Calculated properties

r2SCAN+rVV10 predicts that a (112) slab of Mg2TeSe (space group I-42d, No. 122) has a surface formation energy of 0.63 J m-2.
RPBE gives the (210) surface of B2 FeCo (space group Pm-3m) a surface formation energy of 2.32 J m-2.
r2SCAN predicts that a (110) slab of rutile TiO2 (space group P42/mnm, No. 136) has a surface formation energy of 0.61 J m-2. As measured, TiO2 (rutile, P42/mnm) has a mean surface energy of 2.2 J/m² (surface enthalpy).
r2SCAN+rVV10 gives a (11-1) slab of C4P2F12 (space group P-1, No. 2) a surface formation energy of 0.11 J m-2.